DFT results

When ScCr(BO3)2 (R-3) is calculated with r²SCAN+U, the compression modulus is 194 GPa.